Simulation summary

α-quartz SiO2 (P3221, #154), complex formed by a P dopant on a Si site and F in an interstitial position, charge +1, spin 1/2, about C1 symmetry, nucleus: Si with 4 O at 1.62 to 1.88 Å and 1 F at 1.64 Å, 1.88 Å from the atom with the most spin; DD-PBE0 on HSE06 geometries (remark: HSE06, which gave the structure, may spread the hole too far); Voronoi spin population of the atom -0.011 electrons
Si-I, Ni substitutional, charge -1, spin 1/2, about Cs symmetry, nucleus: Si with 4 Si at 2.36 Å, 5.98 Å from the atom with the most spin, mean of 2 alike; PBEsol on HSE06 geometries (remark: not the lowest state that a search found; the ground state is unsure); Voronoi spin population of the atom 0.028 electrons